compound; space group; system; method; remark; result
HfN; Fm-3m; in tension along [110], other stresses relaxed; RPBE; -; "true axial stress σt under 15% tensile strain 34.6 GPa; true axial stress σt under 17.5% tensile strain 37.0 GPa"
MoSi2; P6222; C40 structure, in tension along [0001], other stresses relaxed; PBEsol; "treated as a metal, though r2SCAN gives it a small gap; past the first instability in r2SCAN"; "true axial stress σt under 15% tensile strain 31.5 GPa; true axial stress σt under 17.5% tensile strain 33.9 GPa; true axial stress σt under 20% tensile strain 35.7 GPa; true axial stress σt under 22.5% tensile strain 37.0 GPa; true axial stress σt under 25% tensile strain 37.7 GPa; true axial stress σt under 27.5% tensile strain 37.9 GPa"
W; Pm-3n; A15 structure, in tension along [111], other stresses relaxed; PBEsol; the structure may change to another form before the highest stress; "true axial stress σt under 37.5% tensile strain 31.2 GPa; true axial stress σt under 40% tensile strain 30.8 GPa; true axial stress σt under 42.5% tensile strain 30.3 GPa"
NbN; Fm-3m; under a constant hydrostatic tension of 2 GPa, in tension along [111], other stresses relaxed, stress and strain counted from the hydrostatic state; r2SCAN; in r2SCAN the structure is unstable, or nearly so, even before it's strained; true axial stress σt under 60% tensile strain 95.6 GPa
SrF2; Fm-3m; fluorite-type structure, in tension along [100], other stresses relaxed; RPBE; past the first instability in r2SCAN; "true axial stress σt under 47.5% tensile strain 26.5 GPa; true axial stress σt under 50% tensile strain 26.5 GPa; true axial stress σt under 52.5% tensile strain 26.4 GPa; true axial stress σt under 55% tensile strain 26.2 GPa; true axial stress σt under 57.5% tensile strain 25.8 GPa"
AlCo; Pm-3m; in uniaxial strain normal to (100), lateral lattice held; PBEsol; -; "true axial stress σt under 1.2% tensile strain 3.38 GPa; true axial stress σt under 3% tensile strain 7.69 GPa; true axial stress σt under 6% tensile strain 13.5 GPa; true axial stress σt under 9% tensile strain 18.3 GPa; true axial stress σt under 12% tensile strain 22.2 GPa; true axial stress σt under 15% tensile strain 25.1 GPa"
SiO2; P41212; α-cristobalite structure, in tension along [001], other stresses relaxed; r2SCAN; "past the peak, where the crystal may have given way; past the first instability in r2SCAN"; true axial stress σt under 52.5% tensile strain 58.0 GPa
Ag; Fm-3m; in tension along [111], other stresses relaxed; r2SCAN; past the first instability in r2SCAN; "true axial stress σt under 10% tensile strain 9.17 GPa; true axial stress σt under 12.5% tensile strain 10.4 GPa; true axial stress σt under 15% tensile strain 11.4 GPa; true axial stress σt under 17.5% tensile strain 12.0 GPa; true axial stress σt under 20% tensile strain 12.3 GPa; true axial stress σt under 21.3% tensile strain 12.4 GPa"
HfC; Fm-3m; in tension along [111], other stresses relaxed; r2SCAN; -; true axial stress σt under 15% tensile strain 59.8 GPa
Al2Cu; I4/mcm; C16 structure, in tension along [110], other stresses relaxed; r2SCAN; "the structure may change to another form before the highest stress; past the first instability in r2SCAN"; "true axial stress σt under 15% tensile strain 13.5 GPa; true axial stress σt under 17.5% tensile strain 13.4 GPa; true axial stress σt under 20% tensile strain 13.7 GPa; true axial stress σt under 22.5% tensile strain 14.4 GPa; true axial stress σt under 25% tensile strain 14.8 GPa; true axial stress σt under 26.2% tensile strain 14.6 GPa"
WC; P-6m2; WC-type structure, under a constant hydrostatic tension of 2 GPa, in tension along [0001], other stresses relaxed, stress and strain counted from the hydrostatic state; r2SCAN; past the first instability in r2SCAN; "true axial stress σt under 27.5% tensile strain 110.0 GPa; true axial stress σt under 30% tensile strain 109.6 GPa; true axial stress σt under 32.5% tensile strain 108.0 GPa; true axial stress σt under 35% tensile strain 104.9 GPa"
ZrC; Fm-3m; in tension along [110], other stresses relaxed; RPBE; past the first instability in r2SCAN; "true axial stress σt under 30% tensile strain 48.4 GPa; true axial stress σt under 32.5% tensile strain 48.1 GPa; true axial stress σt under 35% tensile strain 47.3 GPa"
TiO2; I41/amd; anatase structure, in tension along [110], other stresses relaxed; r2SCAN; past the first instability in r2SCAN; "true axial stress σt under 7.5% tensile strain 13.8 GPa; true axial stress σt under 10% tensile strain 18.3 GPa; true axial stress σt under 12.5% tensile strain 22.7 GPa; true axial stress σt under 15% tensile strain 26.7 GPa; true axial stress σt under 17.5% tensile strain 30.5 GPa; true axial stress σt under 20% tensile strain 33.9 GPa"
TiN; Fm-3m; in uniaxial strain normal to (111), lateral lattice held; PBEsol; past the first instability in r2SCAN; true axial stress σt under 12% tensile strain 50.9 GPa
InN; P63mc; wurtzite structure, in tension along [0001], other stresses relaxed; PBEsol; -; true axial stress σt under 20% tensile strain 21.5 GPa
IrO2; P42/mnm; rutile-type structure, in tension along [001], other stresses relaxed; r2SCAN; run without spin, though a magnetic state lies lower at the highest stress; "true axial stress σt under 1% tensile strain 5.29 GPa; true axial stress σt under 2.5% tensile strain 13.4 GPa; true axial stress σt under 5% tensile strain 26.7 GPa; true axial stress σt under 7.5% tensile strain 39.2 GPa; true axial stress σt under 10% tensile strain 50.1 GPa; true axial stress σt under 12.5% tensile strain 59.2 GPa"
NbSi2; P6222; C40 structure, in tension along [0001], other stresses relaxed; RPBE; past the first instability in r2SCAN; "true axial stress σt under 17.5% tensile strain 33.1 GPa; true axial stress σt under 20% tensile strain 33.3 GPa; true axial stress σt under 22.5% tensile strain 32.3 GPa"
Ru; P63/mmc; ordered alloy with Ta on 1 of 16 Ru sites, neutral Ru15Ta cell of symmetry P-6m2, in tension along [0001], other stresses relaxed; RPBE; -; "true axial stress σt under 11.2% tensile strain 35.8 GPa; true axial stress σt under 12.5% tensile strain 35.1 GPa; true axial stress σt under 15% tensile strain 34.3 GPa"
Ni2Al3; P-3m1; D513 structure, in tension along [2-1-10], other stresses relaxed; PBEsol; -; true axial stress σt under 15% tensile strain 23.2 GPa
MgF2; P42/mnm; rutile-type structure, in tension along [001], other stresses relaxed; PBEsol; past the first instability in r2SCAN; "true axial stress σt under 20% tensile strain 20.0 GPa; true axial stress σt under 22.5% tensile strain 20.9 GPa; true axial stress σt under 25% tensile strain 21.6 GPa; true axial stress σt under 27.5% tensile strain 22.0 GPa; true axial stress σt under 30% tensile strain 22.3 GPa; true axial stress σt under 32.5% tensile strain 22.3 GPa"
GaSb; F-43m; in tension along [111], other stresses relaxed; RPBE; -; "true axial stress σt under 1% tensile strain 0.79 GPa; true axial stress σt under 2.5% tensile strain 1.95 GPa; true axial stress σt under 5% tensile strain 3.67 GPa; true axial stress σt under 7.5% tensile strain 5.10 GPa; true axial stress σt under 10% tensile strain 6.21 GPa; true axial stress σt under 12.5% tensile strain 6.96 GPa"
Mo5Si3; I4/mcm; W5Si3-type structure, in tension along [001], other stresses relaxed; PBEsol; past the first instability in r2SCAN; "true axial stress σt under 25% tensile strain 30.0 GPa; true axial stress σt under 27.5% tensile strain 30.4 GPa; true axial stress σt under 30% tensile strain 30.8 GPa; true axial stress σt under 32.5% tensile strain 31.1 GPa; true axial stress σt under 35% tensile strain 31.4 GPa; true axial stress σt under 37.5% tensile strain 31.5 GPa"
AlAs; F-43m; in uniaxial strain normal to (110), lateral lattice held; r2SCAN; -; "true axial stress σt under 1.2% tensile strain 1.69 GPa; true axial stress σt under 3% tensile strain 4.04 GPa; true axial stress σt under 6% tensile strain 7.48 GPa; true axial stress σt under 9% tensile strain 10.3 GPa; true axial stress σt under 12% tensile strain 12.6 GPa; true axial stress σt under 15% tensile strain 14.3 GPa"
ZrO2; P42/nmc; tetragonal structure, in tension along [110], other stresses relaxed; r2SCAN; past the first instability in r2SCAN; "true axial stress σt under 20% tensile strain 63.7 GPa; true axial stress σt under 22.5% tensile strain 69.3 GPa; true axial stress σt under 25% tensile strain 74.1 GPa; true axial stress σt under 27.5% tensile strain 78.7 GPa; true axial stress σt under 30% tensile strain 82.6 GPa; true axial stress σt under 32.5% tensile strain 86.1 GPa"